Cleavage through a sheet of P on Si sites in the (111) plane of cobalt disilicide (Fm$\bar{3}$m) (C1 fluorite type, P density 2.05 nm⁻² (1/4 planar primitive cells), cell kept neutral, split between atomic planes 1.53 Å apart, Si as the outermost layer on each side, P ending up on the relaxed post-cleavage surface) was studied in r2SCAN, where its QTAIM atomic charge q(P) equals -0.37 e, its shortest P-Co interatomic distance equals 2.224 angstrom and its z(P) − z(topmost host atom) equals 0.02 angstrom.
Within r2SCAN, an excess P atom in non-crystalline Ru$_{70}$Ta$_{30}$ (geometry-optimized from the largest cavities, site average) (remark: a learned potential made the glass) is found to have a q$_{Bader}$(P) at the lowest-barrier saddle point of -0.54 e, an atoms-in-molecules (AIM) volume of P at the saddle of the easiest diffusion jump of 13.6 Å^3, an atomic magnetic moment of P at the saddle of the minimum-barrier hop of 0 Bohr magnetons and a d$_{NN}$(P) at the saddle point of the lowest-barrier hop of 2.25 angstrom.